According to r²SCAN+rVV10, strontium tetrafluoroborate (Fm-3m) has a magnetic moment of 0.0 μ_B/atom.